DFT results

Ni2PtCuAl2 (P-4m2, tetragonal) (P = 5 GPa) was studied in PBEsol, where its volume change equals -3.401 %.
LiAgCuTe2 (C2/m, monoclinic) was studied in SevenNet-0 (machine-learned potential) (remark: doubtful: it relaxed to a cell whose proportions differ from the given one's by over 8%), where its bulk modulus B equals 35 GPa.